1. CsInSBr2 (Cmce): DFT-r2SCAN electronic permittivity by r2SCAN 3.46
2. KBaInAs$_{2}$ (potassium barium indium arsenide) (Ima2, no. 46): DFT-HSE06 formation energy -0.80 eV per atom